DFT results

formula; case; functional; result
vacancy-compensated Be-doped Hf0.5Zr0.5O2 (monoclinic, P21/c) with 9.38% Be on cation sites and 4.69% vacancies on O sites; no applied stress, one SQS realization with cell contents Zr15Hf14Be3O61; r2SCAN+rVV10; "Z*(Be), mean 2.02 e; Z*(Hf), mean 5.06 e; Z*(Zr), mean 5.17 e; Z*(O), mean -2.53 e"
Zn-substituted wurtzite BeO (50% cation-site substitution); no applied stress, one SQS realization with cell contents Be24Zn24O48; r2SCAN+rVV10; "mean Born effective charge of Be, ⊥ c 1.90 e; average Born effective charge of Be along the c axis 1.95 e; mean Born effective charge of Zn, ⊥ c 1.99 e; average Born effective charge of Zn along the c axis 2.08 e; mean Born effective charge of O, ⊥ c -1.94 e; average Born effective charge of O along the c axis -2.02 e"
Mg-substituted wurtzite BeO (8.33% cation-site substitution); no applied stress, one SQS realization with cell contents Be44Mg4O48; r2SCAN+rVV10; "mean Born effective charge of Be, ⊥ c 1.81 e; average Born effective charge of Be along the c axis 1.87 e; mean Born effective charge of Mg, ⊥ c 1.90 e; average Born effective charge of Mg along the c axis 2.02 e; mean Born effective charge of O, ⊥ c -1.82 e; average Born effective charge of O along the c axis -1.88 e"